Computed values

## gas-phase abstraction Cu(P(CH3)3)(acac) + Cl → Cu(P(CH2)(CH3)2)(acac) + HCl, acac: acetylacetonate
transition-state theory with Eckart tunneling on ωB97M-V//ωB97X-D3(BJ) results
remark: not checked against measurements; overstated, as the saddle lies below the reactants; the pair may be trapped as a complex
common logarithm of the limiting high-pressure reaction probability per collision at 100 °C: -0.3
common logarithm of the limiting high-pressure reaction probability per collision at 200 °C: -0.8
common logarithm of the limiting high-pressure reaction probability per collision at 300 °C: -1.2
common logarithm of the limiting high-pressure reaction probability per collision at 400 °C: -1.5

## diffusion of the interstitial O in bulk RuAl
DFT-PBEsol results
remark: the same calculation in r2SCAN missed its lab check
E_m: 1.38 eV

## substitutional Nb at a top-layer Al site of the Al-terminated θ-CuAl2(001) surface, Nb relaxes off the site
rev-vdW-DF2 results
remark: this method missed its lab check on pure metals
substitution energy of Nb for Al relative to bulk Nb and bulk Al: 0.86 eV
impurity segregation energy, E(this site) − E(same site type 4.7 Å deep): 0.61 eV

## gas-phase ion-pair formation e⁻ + MnCp(CO)(NH3) → MnCp(CO)⁻ + NH3⁺ + e⁻
B2GP-PLYP-D3(BJ)//ωB97X-D3(BJ) results
remark: not checked against measurements; a ground state's spin is unsure; spin-contaminated
thermochemical threshold at 0 K: 10.05 eV

## unfunctionalized (10-10) face of ZnO in the wurtzite structure, surface O atom (bonded to 3 Zn, and to Al of the adsorbate; 0.8 Å below the adsorbate-free surface's top heavy atom) beside the adsorbed product of the step AlMe2* → AlMe* + Me* (earlier: AlMe3 monomer dissociates at its bond to Me), coverage 0.75 per nm²
r²SCAN+rVV10 results
remark: the product may have lower forms
shortest O–Zn bond length: 1.95 Å
largest bond length d(O–Zn): 2.02 Å
length of the O-Al bond to the adsorbed species: 1.83 Å

## uncovered β-Ga2O3 (010) surface, ordered monolayer of the thiol C4H10S (R-SH → RS* + H*, R = butyl, H* on a surface anion), 4.37 molecules per nm², 3 per cell
r²SCAN+rVV10 on rev-vdW-DF2 geometries results
remark: not checked against measurements; the uncoated surface has a lower, rebuilt form
energy of reaction per attached molecule starting from the unfunctionalised substrate and the gas (negative if downhill): -2.41 eV

## m-Hf0.5Zr0.5O2 (space group P21/c) with substitutional Al at 6.25% of cation sites and F at 3.12% of anion sites, stress-free, one quasi-random Hf15Zr15Al2O62F2 cell
r²SCAN+rVV10 results
effective coordination number around O: 3.3
mean bond length around O: 2.112 Å
effective coordination number around F: 2.9
mean bond length around F: 2.227 Å

## wurtzite AlN (P63mc), B on Al's site next to B on Al's site, charge +1, spin 1/2, about C1 symmetry, nucleus: N with 1 B at 1.66 Å and 3 Al at 1.93 to 1.95 Å, 2.49 Å from the atom with the most spin
DFT-HSE06 results
¹⁴N isotropic hyperfine coupling constant: 15.7 MHz
nitrogen-14 anisotropic hyperfine parameter (A∥ − a)/2: 4.59 MHz
¹⁴N NQCC: 1.54 MHz
asymmetry parameter of the electric-field-gradient (EFG) tensor: 0.22
atomic spin population (Voronoi partitioning): 0.084 electrons
local s-channel spin population (PAW-sphere projection): 0.006 electrons

## rhodium silicide (Pnma), cobalt impurity atoms dissolved, rich limits set by the pure elements or spontaneous vacancies, ignoring other compounds
PBEsol on r²SCAN geometries results
remark: the same calculation in r2SCAN missed its lab check
equilibrium activation energy Q for diffusion via Si vacancies in the Rh-rich limit, measured from its lowest-energy site: 2.60 eV
equilibrium activation energy for diffusion by the Si vacancy mechanism, relative to its most stable site (Si-rich limit): 7.92 eV

## near-interface Ga vacancy, HfO2 on (0001) GaN, 0.9 Å into the GaN from interface 1, the Ga face, (0001), of GaN against HfO2, at a site bonded to 3 N + 1 O
DFT-HSE06 results
remark: one site in one model; a metastable level; this method missed its lab check
vertical charge transition level above the GaN VBM (charge -1 → -2): 2.35 eV
E_rel (q: -1 → -2, after the vertical transition): 0.71 eV
vertical charge transition level above the GaN VBM (charge -2 → -1): 1.00 eV
E_rel (q: -2 → -1, after the vertical transition): 0.64 eV
mass-weighted displacement ΔQ between charge states -1 and -2: 2.3 amu^½ Å

## amorphous oxide of In and Zn in the atomic ratio 1:2, In atom (bonded to 6 O; 3.71 Å from the defect) at interstitial H (charge -1; as H on metal; nearest metals Zn at 1.6 Å, Zn at 1.7 Å, In at 2.8 Å, Zn at 2.8 Å and Zn at 3.3 Å)
HSE06 on r²SCAN geometries results
remark: such values missed their lab check, which had only other elements; a learned potential made the glass; usually not the lowest form at this charge
¹¹⁵In nuclear quadrupole coupling constant (C_Q): 210 MHz

## C-type yttrium oxide, Ti-for-Y substitution, charge +2, spin 1/2, on the Y site with 6 O at a mean 2.28 Å, about C1 symmetry, nucleus: Y with 6 O at 2.21 to 2.40 Å, 2.25 Å from the atom with the most spin
DFT-HSE06 results
remark: the isotropic part lacks core polarization
isotropic part of the ⁸⁹Y hyperfine tensor: 8.42 MHz
⁸⁹Y uniaxial hyperfine constant (A∥ − a_iso)/2: 0.15 MHz

## Ru(tmm)(CO)3* → Ru(CO)3* + tmm* on Ru(10-15) carrying 11.8 H per 100 Å², 1.69 nm² cell, tmm: trimethylenemethane
rev-vdW-DF2 results
remark: this method missed its lab check on clean surfaces' barriers
transition-state level on the energy profile, with the gas-phase reactant as zero: -2.68 eV

## clean Ta-terminated θ-TaN(0001), etch step CHF3(g) → CF (on 3 Ta) + F (on 1 Ta) + F (on 3 Ta) + H (on 1 Ta), where that H hasn't left its own atom, but only leans on the surface (CHF3 breaking its C-F bond), 0.89 nm² cell
RPBE//r²SCAN+rVV10 results
remark: not checked against measurements; its electronic state is in doubt; the surface is metastable, as it has a lower form
E_ads of the reactant prior to reaction (more negative = stronger binding): 0.27 eV
reaction energy ΔE_r from the isolated reactants to the product: -3.90 eV

## oxygen vacancy in 1:2:4 amorphous Al-Sn-Zn oxide (Al:Sn:Zn cation ratio)
DFT-HSE06 results
remark: a learned potential made the glass; not checked against measurements
σ over sites of the lowest single-hop barrier for vacancy migration, charge +2: 0.39 eV

## α-cristobalite SiO2(101) with 4.9 nm⁻² of single (non-geminal) silanols and 4.9 nm⁻² of added HF, recoil ejection of F from the surface, kick along the outward normal to the F atom, which has no covalent bonds to the surface and lies 1.97 Å below the highest atom, 1.63 nm² cell at 0 K
r²SCAN molecular dynamics results
remark: not checked against measurements; it's an ion on the surface but leaves neutral, so this includes moving an electron; may be off, as the trajectory didn't conserve energy well; it passes close to another atom
minimum recoil energy for the F to leave as HF: 3.51 eV

## PZT 50/50 (R3m), Pd-for-Ti substitution
DD-RSH-CAM results
remark: this charge state isn't settled
nearest-neighbor Pd-O distance (charge state +2): 1.95 Å
displacement of Pd from the lattice site in charge state +2: 0.19 Å

## Al3Ru2 (I4/mmm), interstitial He diffusion, in the slowest direction, along [001]
r²SCAN + harmonic transition-state theory results
remark: not checked against measurements; most of the impurity would be trapped at vacancies, so a measured diffusivity would be lower; reaching this path from the most stable site may cost more
log₁₀ D (D in m²/s) at 100 °C: -22.0
log₁₀ D (D in m²/s) at 400 °C: -14.7
log₁₀ D (D in m²/s) at 800 °C: -11.4
diffusion activation energy Q (from the slope of the Arrhenius plot at 400 °C): 1.20 eV
log₁₀[D₀/(m² s⁻¹)] at 400 °C: -5.7

## NiAl (Pm-3m), randomly placed Zr atoms on Al sites, 2.8 per 100 lattice sites, or 6% of the Al sites
DFT-PBEsol results
RMS atomic displacement from lattice sites: 0.06 Å
largest principal strain against the perfect crystal at equal volume, in any cell, uncertain by up to 2 points: 0.3 %

## decomposition of SiH2CH3* into SiHCH3* and H* over the Mo/Si-terminated (110) facet of MoSi2 in its tetragonal phase
optB88-vdW//rev-vdW-DF2 results
remark: the same calculation in rev-vdW-DF2 missed its lab check
barrier height from the adsorbed reactant to the transition state: 0.28 eV

## HfSiO4 (I41/amd), Ru on Si's site
DFT-r2SCAN results
nearest-neighbor Ru-O distance (charge state -3): 1.98 Å
displacement of Ru from the lattice site in charge state -3: 0.93 Å
nearest-neighbor Ru-O distance (charge state -4): 1.98 Å
displacement of Ru from the lattice site in charge state -4: 0.79 Å

## SiCl4 adsorbed on Ru/Si-terminated CsCl-type RuSi(110) precovered with 2.1 tmm per nm², 0.97 nm² cell, tmm: trimethylenemethane
RPBE//rev-vdW-DF2 results
remark: the same calculation in rev-vdW-DF2 missed its lab check on clean surfaces
adsorption energy (negative values indicate binding): 0.24 eV
coverage-induced change in adsorption energy from the clean surface (positive if weaker): -0.16 eV

## a 4-layer stack of GaS in AbbA BccB AbbA BaaB stacking, sites lettered from the bottom, anions in capitals
DFT (LDA) results
remark: not checked against measurements
difference in mean electrostatic potential at the atomic sites (layer 2 minus layer 1, counted from the bottom): -18.4 mV
difference in mean electrostatic potential at the atomic sites (layer 3 minus layer 2, counted from the bottom): 24.8 mV
difference in mean electrostatic potential at the atomic sites (layer 4 minus layer 3, counted from the bottom): -6.3 mV

## diffusion of the pair of substitutional Sb and a vacancy on Si sites along the (113) twin boundary in C54 TiSi2, with a the shortest axis and c the longest
RPBE results
remark: not checked against measurements
ΔE_m ([1-10]): 1.85 eV
migration barrier in the plane, perpendicular to [1-10]: 2.41 eV
lowest activation energy for migration along the boundary minus that in the bulk: 0.94 eV
migration barrier in the easiest direction minus the bulk's, plus the segregation energy: -1.38 eV